First-principles data

Q: What does LDA give for Y-doped antipolar orthorhombic Pbca ZrO2 with 6.25% Y on the cation sites and 1.56% charge-compensating O vacancies on the O sites (Zr30Y2O63 SQS supercell, one configuration, matched to the polar phase's (111) plane at -3% biaxial strain, own lowest-energy orientation) (remark: not checked against measurements)?
A: The shortest lattice parameter of the pseudocubic cell is 4.953 angstrom, the intermediate pseudocubic lattice constant is 5.007 angstrom and the long-axis lattice parameter of the pseudocubic cell is 5.160 angstrom.

Q: What does B2GP-PLYP-D3(BJ)//ωB97X-D3(BJ) give for H atom elimination upon electron attachment to isolated GaH2(NH3) yielding GaH(NH3)⁻ as fragments held weakly together (remark: not checked against measurements)?
A: The thermochemical threshold Eth(0 K) is 2.06 eV.

Task: estimate the RPBE//rev-vdW-DF2 result for the reaction MoOF4* + AlH2* → MoOF3* + AlH2F* on Mo(110) (remark: this method puts whole depositions too far uphill).
Answer: reaction energy for separately adsorbed reactants and products -1.76 eV

Q: What does DD-PBE0 on HSE06 geometries give for aluminum substituting for gallium adjacent to a vacancy on the gallium sublattice (AlGa–VGa) in wurtzite GaN in P6_3mc (charge -1, spin 1, about C1 symmetry, nucleus: Ga with 4 N at 1.92 to 1.96 Å, 1.92 Å from the atom with the most spin, the 3rd highest in isotropic coupling's size of 3 such)?
A: The ⁶⁹Ga quadrupole coupling constant is 10.8 MHz and the Voronoi spin population of the atom is -0.003 electrons.

Task: estimate the r2SCAN with half a core hole result for the mean spectrum of 8 random O atoms in amorphous multicomponent oxide with In, Ga and Zn cations in a mole ratio of 3:1:1 (quenched structure 4, no defects, broadening of 1 eV, energy axis shifted so the ZnO peak matches experiment) (remark: not checked against measurements; a learned potential made the glass).
Answer: O K-edge absorption cross section at the 1st of 2 peaks 0.89 Mb and O K-edge absorption cross section at the 2nd of 2 peaks 1.04 Mb

Task: estimate the a mean-field microkinetic model on optB88-vdW//rev-vdW-DF2 (worse than guessing on published processes) result for thermal ALD, film: MoSi2, starting surface: tetragonal MoSi2(112), Si-terminated, pulse sequence: MoBr4, SiH3CH3 (doses: 10 Pa for 2 s then 100 Pa for 10 s, with 5 s purges) (remark: this model missed its lab check; growth from the precursor alone may be false; some by-products' volatility is assumed; saturation is unsure, as dense layers rebuild the surface; self-limited growth, with solid C favoured; the amount may depend on the film's assumed reach).
Answer: net growth per cycle (GPC) of Mo at 400 °C 13 atoms/nm² and net growth per cycle (GPC) of Si at 400 °C 26 atoms/nm²

Q: What does scalar-relativistic Hartree-Fock give for an isolated pair of neutral Si and Sc atoms (lowest electronic state found, relative to the separate atoms) (remark: not checked against measurements)?
A: The interaction energy ΔE_int at 0.15 Å is 10330.2 eV, the interaction energy ΔE_int at 0.2 Å is 5918.4 eV, the interaction energy ΔE_int at 0.25 Å is 3743.9 eV, the interaction energy ΔE_int at 0.3 Å is 2572.9 eV, the interaction energy ΔE_int at 0.35 Å is 1800.5 eV and the interaction energy ΔE_int at 0.4 Å is 1265.9 eV.

Task: estimate the r2SCAN result for hydrogen interstitial (H_i) in amorphous Ga-Zn oxide with Ga:Zn = 2:1 (independent structural model 4 with 168 atoms) (remark: a learned potential made the glass; not checked against measurements).
Answer: mean energy over all O sites relative to the most stable form found, charge +1 1.00 eV and energy standard deviation across all O sites, charge +1 0.41 eV

Task: estimate the PBEsol result for magnesium- and silicon-codoped wurtzite GaN, with 8.33% and 8.33% of cation sites occupied, respectively ((0001) film, εxx = εyy = 0%, single SQS cell (Ga40Mg4Si4N48)) (remark: not checked against measurements).
Answer: static dielectric constant perpendicular to c at fixed strain 10.17 and static dielectric constant along c at fixed strain 11.27

Task: estimate the PBEsol result for polar orthorhombic ZrO2 (space group Pca2_1) with 12.5% of the cations replaced by Sc and 12.5% by Nb (zero external stress, one Zr24Sc4Nb4O64 SQS supercell, one domain, index 1 for the long axis and 3 for the polar axis, pointing along P relative to fluorite) (remark: not checked against measurements).
Answer: piezoelectric tensor component d33 -2.2 pm/V, piezoelectric tensor component d31 -4.5 pm/V, piezoelectric tensor component d32 -3.2 pm/V, piezoelectric tensor component d15 -4.7 pm/V, piezoelectric tensor component d24 10.3 pm/V and substrate-clamped piezoelectric response d33,f along c -4.53 pm/V

Task: estimate the r2SCAN on HSE06 geometries result for boron substituting for aluminum (BAl) in wurtzite AlN (charge +1, spin 1/2, about Cs symmetry, nucleus: N with 1 B at 1.53 Å and 3 Al at 1.96 to 1.98 Å, 3.21 Å from the atom with the most spin, mean of 2 alike).
Answer: e²Qq/h (¹⁴N) -1.30 MHz and Voronoi spin population of the atom 0.017 electrons

Q: What does ωB97M-V//ωB97X-D3(BJ) give for gaseous WOCl4(C2H4) (name: tetrachloro(ethylene)oxotungsten) (remark: not checked against measurements)?
A: The vertical ionization potential is 10.65 eV, the first adiabatic ionization energy (cation relaxes to a rearranged structure) is 9.44 eV, the vertical electron affinity EA_v is 3.45 eV, the EA_ad is 3.75 eV and the vertical detachment energy (VDE) of the anion is 3.95 eV.